rock-salt plutonium monoarsenide by SevenNet-0 (machine-learned potential) → V/N 25.0 Å³ per atom